{"formula": "NiO2", "sg": "Fm-3m", "xc": "RPA@r2SCAN", "energy relative to the P-3m1 structure [meV/atom]": 472.8}
{"formula": "rocksalt MgTe", "xc": "r2SCAN+D3(BJ)", "remark": "doubtful: two programs disagree under rev-vdW-DF2", "energy relative to the P-3m1 structure [meV/atom]": -31.84}